Computed values

Calculations on a (100) film of TiTaSi (about 11 Å thick (on the ordered crystal's own axes)) with rev-vdW-DF2 yield a vacuum work function of 4.19 eV. With MACE-MPA-0 (machine-learned potential), we obtain for the (11-20) facet of Ga5N2As2Sb (R3m, #160) (7.4-Å-thick slab) a surface energy γ of 0.06 J/m2. With r²SCAN, we obtain for CuSrO2 (Cmmm, #65) a Debye temperature ΘD from the average sound velocity of 497.1 K. Calculations on a neutral silicon vacancy (V_Si) in Cu4AuSi (C2/m, #12) (simulation box of 24 atoms) with r²SCAN (remark: doubtful) yield an average DOS within approximately ±0.4 eV of the Fermi level of 0.283 states/eV per atom. Calculations on a neutral yttrium-on-scandium antisite defect (Y_Sc) (site 4 of 5) in AlSc5YN7 (Cm, #8) (28-atom host supercell, chemical potentials taken from the elemental phases) with LDA (remark: doubtful: it includes the strain energy of another functional's geometry) yield an energy of formation of 0.62 eV. Calculations on the (110) facet of AgNbHf2 (P4/mmm, #123) (7.1-Å-thick slab) with HISS yield a vacuum work function of 4.28 eV. Calculations on Ti substituting for Sc (site 1 of 3) in Sc2S3 (R-3) (1 in 12) with r²SCAN yield a ΔE_sub of 1.77 eV. Calculations on W substituting for In in zinc-blende InSb (F-43m) (1 in 16) with r2SCAN+D3(BJ)-ATM (remark: doubtful: the moment doesn't fit the electron count, so bands are partly filled on this k-mesh) yield a total spin magnetic moment of the cell of 1.25 Bohr magnetons and a largest atomic spin magnetic moment of 0.858 Bohr magnetons. With r²SCAN, we obtain for the (010) facet of Ag4Pd3 (Immm, #71) (4.0-Å-thick slab) a surface energy γ of 1.36 J/m2. With LDA, we obtain for Li substituting for Mg in Cs2SrMgBi2 (P-4m2) (1 in 4) a theoretical width of the largest electronic gap close to EF of 0.522 eV and a theoretical highest occupied to lowest unoccupied eigenvalue gap of 0.000 eV. With r2SCAN+D3(BJ), we obtain for Re substituting for In (site 2 of 2) in epsilon-InSe (P-6m2) (1 in 16) (remark: doubtful) a total spin magnetic moment of the cell of 0.000 Bohr magnetons and a largest atomic spin magnetic moment of 0.000 Bohr magnetons. With PBEsol+SOC, we obtain for the (100) facet of SnRu2U2 (P4/mbm, #127) (3.7-Å-thick slab) a theoretical band gap of 0.00 eV. With r2SCAN+D3(BJ), we obtain for a neutral nitrogen vacancy (V_N) (7-fold site) in NbTiZr2N4 (P-6m2, #187) (72-atom host supercell, chemical potentials taken from the elemental phases) an energy of formation of 3.15 eV. Calculations on the (100) surface of FrLiPo (P4/nmm) (10.3 Å film) with r²SCAN yield an ionization potential (IP) of 3.71 eV. With HISS, we obtain for the (001) facet of ZnSc2N (Cmcm, #63) (8.8-Å-thick slab) an average DOS within approximately ±0.2 eV of the Fermi level of 0.528 states/eV per atom. With r²SCAN, we obtain for Al2La3 (P4/mbm, #127) a lattice parameter a of 8.142 angstrom and a c-axis lattice parameter of 4.763 angstrom.